Computed values

r2SCAN meta-GGA run on amorphous InGaZnO4, O atom (bonded to 1 In, 1 Ga and 1 Zn; 3.51 Å from the defect) at an O vacancy (charge +2; the missing O was bonded to 2 In and 1 Ga; nearest metals In at 2.3 Å, In at 2.5 Å, Ga at 3.0 Å, In at 3.2 Å and Ga at 3.4 Å) (remark: not checked against measurements; a learned potential made the glass; without the cell's charged background, about 0.2 eV higher per unit of positive charge; with the core hole its sign may differ) finished: initial-state O 1s binding-energy shift (relative to its element's mean in the defect-free film) = -0.14 eV, initial-state O 1s binding-energy shift (relative to the same atom without the defect) = 0.10 eV
ωB97M-V without VV10//ωB97X-D3(BJ) run on gaseous In(SH)2, name: bis(sulfanyl)indium finished: dipole moment = 2.67 D
PBEsol ΔSCF on r2SCAN+rVV10 geometries run on pristine RuAl(110), C atom (in C2CoNO3; bonded to O and Co) of reacted Co(CO)3(NO) (split into C2CoNO3 (on Al and Ru) and CO (on Ru)), surface concentration Γ = 1.00 nm⁻² (remark: not checked against measurements; other products may be lower) finished: core-level C 1s binding-energy shift (relative to C bonded to O and Co in gaseous Co(CO)3(NO), after adding the adsorbate-free surface's work function) = -3.25 eV
ωB97M-V//PBE0-D3(BJ) run on the gas-phase reaction SiH3(NH2) → SiH2 + NH3 (remark: not checked against measurements) finished: activation enthalpy at 298 K (one step) = 301.1 kJ/mol, Gibbs energy of activation at 298 K and 1 bar (one step) = 301 kJ/mol, Gibbs energy of activation at 500 K and 1 bar (one step) = 301 kJ/mol, Gibbs energy of activation at 700 K and 1 bar (one step) = 301 kJ/mol
HSE06-D3(BJ)//r2SCAN+rVV10 run on otherwise clean pseudomorphic Si0.5Ge0.5(001)-2×1 on Si (−2.0% in-plane strain), reaction H* + H* → H2(g) (recombinative desorption) at neighbouring atoms of two dimers in one row (Si-H and Ge-H), slab model with a 2.36 nm² lateral cell (remark: r2SCAN+rVV10 missed its lab check on barriers; a higher saddle may lie on the way; its electronic state is in doubt; one random arrangement of the alloy) finished: activation barrier = 2.51 eV, reverse barrier (from the adsorbed products) = 1.00 eV
HSE06 hybrid DFT run on diamond cubic Si (Fd-3m), Ni on Si's site, in its lowest form at each charge finished: relaxation volume (charge +1, Fermi level at the valence band top) = -6.6 Å³, relaxation volume (charge +1, Fermi level at the conduction band bottom) = -9.5 Å³, slope of the formation energy with tensile biaxial strain in the (001) plane (charge +1, Fermi level at the valence band top, minimum over orientations) = 10 meV/%, slope of the formation energy with tensile biaxial strain in the (001) plane (charge +1, Fermi level at the valence band top, maximum over orientations) = 71 meV/%, slope of the formation energy with tensile strain under uniaxial stress along [110] (charge +1, Fermi level at the valence band top, minimum over orientations) = -42 meV/%, slope of the formation energy with tensile strain under uniaxial stress along [110] (charge +1, Fermi level at the valence band top, maximum over orientations) = 52 meV/%
rev-vdW-DF2 run on bare GaN(10-10), ordered monolayer of the thiol C8H18S (R-SH → RS* + H*, R = octyl, H* on a surface anion), 2.43 molecules per nm², 2 per cell (remark: this kind of calculation missed its lab check; such changes were mostly too negative) finished: change in work function on coating (the step in the vacuum level, with no band bending) = -0.74 eV
HSE06-D3(BJ)//r2SCAN+rVV10 run on fluorinated α-Al2O3(0001), with 10.2 F per nm², reaction Al(CH3)2* + F* → Al vacancy + AlF(CH3)2(g) at a top Al atom (originally bonded to 3 F and 3 O), in a rebuilt form of the surface, 1.37 nm² cell (remark: not checked against measurements; a state may be metastable; the starting site has a lower form; the surface has many rebuilt forms, and lower ones may exist) finished: desorption energy of the etch product = 3.27 eV
r2SCAN+rVV10//rev-vdW-DF2 run on CH3NC* on Al/Co-terminated CoAl(110) (remark: the same calculation in rev-vdW-DF2 missed its lab check; the slab's lower magnetic state isn't used) finished: formation energy (against CH4(g), NH3(g) and H2(g)) = 2.13 eV
r2SCAN on r2SCAN+rVV10 geometries run on freestanding rutile-type SnO2 (P42/mnm) nanosheet with (110) faces and a thickness of 3 cation layers, pristine surface (remark: not checked against measurements) finished: surface energy (mean of both faces) = 1.38 J/m2, energy relative to the bulk rutile (P42/mnm) phase = 617.5 meV per cation, magnitude of the difference between its faces' vacuum levels = 0.00 eV
DFT (PBEsol) run on Ru (P63/mmc, No. 194), [-12-10]-oriented step edge, as found on vicinal surfaces inclined toward (0001), on the (10-11) face, (30-34) vicinal slab, no reconstruction, step height 1 layer, terrace width 15.6 Å, short first interlayer spacing on the terrace, lowest-energy step-edge termination (PBEsol), minimum coordination number 7 at Ru (remark: such dipoles came out smaller than the few measured ones) finished: step dipole moment per period (positive if it lowers the work function) = 0.179 D
ωB97X-D3(BJ) run on gaseous Ru(CO)4(thf)⁻, doublet, in loosely held pieces, anion of: tetracarbonyl(tetrahydrofuran)ruthenium finished: Hirshfeld charge on the Ru atom = 0.07 e, Hirshfeld spin population on the Ru atom = 0.33
rev-vdW-DF2 run on W(CO)3/W(110) finished: shortest bond from adsorbate W to surface W = 2.53 Å, shortest bond from adsorbate C to surface W = 2.15 Å, shortest bond from adsorbate O to surface W = 2.04 Å, longest W-C bond length within the adsorbate = 2.13 Å, longest C-O bond length within the adsorbate = 1.39 Å
BEEF-vdW on rev-vdW-DF2 geometries run on clean Cu2O(111), ordered monolayer of the amine C8H19N (R-NH2 → RNH2*, R = octyl), coverage 3.23 molecules nm⁻², 1 per surface cell (remark: this kind of calculation missed its lab check; such changes were mostly too negative; a non-stoichiometric surface may be more stable; includes a rearrangement of the surface) finished: change in work function on coating (the step in the vacuum level, with no band bending) = -2.43 eV
r2SCAN+rVV10 run on unsupported (112) nanosheet comprising 6 cationic layers of t-Hf0.5Zr0.5O2 (P42/nmc), indexed with a = 3.6 Å, b = 3.6 Å, c = 5.2 Å, alternating Hf/Zr layers, no adsorbates (remark: not checked against measurements; the film left that phase as it relaxed, and what it became depends on the search; the k-mesh can miss a band edge) finished: ionisation energy (mean of both faces) = 5.88 eV, electron affinity (mean of both faces) = 1.83 eV, calculated band gap (counting any surface states) = 4.05 eV
HSE06 + transition-state theory with a kT/h prefactor run on a-Al2O3/a-SiO2 interface with a nearby oxygen vacancy, 2.6 Å into the amorphous Al2O3 from interface 1, total charge +1, reaction: H in the O vacancy → the vacancy + H on a nearby anion (remark: one path at one site in one model; not checked against measurements) finished: log10 of the zero-point-corrected forward rate per second (at 125 °C) = -31.3, log10 of the zero-point-corrected forward rate per second (at 400 °C) = -13.0
dielectric-dependent range-separated hybrid r2SCAN run on substitutional N on the Se site in freestanding 1T-HfSe2 monolayer (remark: a shallow level, mostly set by the cell's size; depends on the cell's size; such values missed their lab check) finished: transition level above valence band (0/-1) = 0.52 eV, transition level below conduction band (0/-1) = 1.54 eV, transition level relative to the vacuum level (0/-1) = -5.98 eV
r2SCAN+rVV10 run on pristine Mo(110), bis(ethylbenzene)molybdenum adsorbed on a full inhibitor layer of butylphosphonic acid (bound by BuPO3H2 → PC4H10O3* + ½ H2; 5.9 per nm²), less one molecule per cell,, 1.54 nm² of surface per supercell (remark: the reference layer relaxed to a lower form) finished: shortest distance from the molecule's C to an inhibitor's H = 2.48 Å, height of the precursor's Mo above the undisturbed layer's top heavy atom = 3.1 Å, net Bader charge of the adsorbed molecule = 0.02 e
transition-state theory on rev-vdW-DF2//r2SCAN+rVV10 run on amorphous HfO2 with 6.7×10¹⁴ OH/cm², reaction O-H* + SiMe3(OMe) → O-SiMe3* + MeOH (SiMe3(OMe) = methoxytrimethylsilane), supercell area 1.19 nm², p_gas = 10 Pa (remark: this method missed its lab check on sticking probabilities; one patch of a glass that a learned potential made) finished: Arrhenius activation energy of the reaction from the adsorbed state (250 °C) = 1.04 eV, log10 of the rate constant of the reaction from the adsorbed state in s⁻¹ (250 °C) = 1.7, log10 of the reverse rate constant in s⁻¹ (250 °C) = 3.9, log10 of the reaction probability per collision (250 °C) = -8.1
r2SCAN-D4//ωB97X-D3(BJ) run on gas-phase dissociative ionization e⁻ + BH2(vinyl) → BH2 + C2H3⁺ + 2 e⁻ (remark: not checked against measurements) finished: thermochemical threshold energy at 0 K = 13.45 eV
HSE06 hybrid DFT run on zinc-blende BP (F-43m), interstitial Li, with the pure elements as reservoirs (remark: a lower state may be missing; not checked against measurements) finished: formation energy with Fermi level in mid gap = 1.19 eV, most stable charge with Fermi level in mid gap = 1 e, formation energy with Fermi level at valence band top (charge +1) = 0.21 eV
binary-encounter-Bethe (BEB) theory on Hartree-Fock orbitals with an ωB97M-V threshold run on gaseous HfCpBr, name: bromo(cyclopentadienyl)hafnium (remark: not checked against measurements; Hartree-Fock's electronic state may differ from DFT's; a ground state's spin is unsure; spin-contaminated) finished: electron-impact ionization rate coefficient (Maxwellian electrons, kT = 2 eV) = 1.8e-15 m³/s, electron-impact ionization rate coefficient (Maxwellian electrons, kT = 3 eV) = 9.2e-15 m³/s, electron-impact ionization rate coefficient (Maxwellian electrons, kT = 5 eV) = 4.2e-14 m³/s, electron-impact ionization rate coefficient (Maxwellian electrons, kT = 10 eV) = 1.7e-13 m³/s
LDA on r2SCAN+rVV10 geometries run on unsupported 8-cation-layer ZrO2 (011) slab cleaved from the antipolar Pbca phase, hkl relative to a 10.1 Å × 5.3 Å × 5.1 Å cell, unpassivated (remark: not checked against measurements) finished: surface energy (mean of both faces) = 1.89 J/m2, energy relative to the bulk monoclinic (P21/c) phase = 569.7 meV per cation, energy of the crystal that it was cut from relative to the bulk monoclinic (P21/c) phase = 26.4 meV per cation, magnitude of the difference between its faces' vacuum levels = 0.01 eV
B3LYP-D4/C-PCM run on the first transition state in the aqueous cleavage of the B-N bond of B(OH)2-NHBH2 (a cluster model of boron nitride) by HF, 3 further explicit waters, etchant at 1 mol/L, associative path; at this point: B-F forms and H transfer finished: B-N distance (bond to the leaving group) = 1.479 Å, magnitude of the imaginary frequency = 315 cm-1, B-F distance (forming bond) = 1.924 Å, angle between the forming bond and the bond to the leaving group = 100 degrees